corundum-type In2O3 [R-3c]; revPBE+D3(BJ) (remark: doubtful: it includes the strain energy of another functional's geometry); ΔH$_f$ -1.53 eV atom⁻¹; vs experimental value: formation enthalpy -925.92 kJ/mol (α, 298 K)
W2SeTe3 [P3m1]; rev-vdW-DF2; ΔH$_f$ -0.16 eV atom⁻¹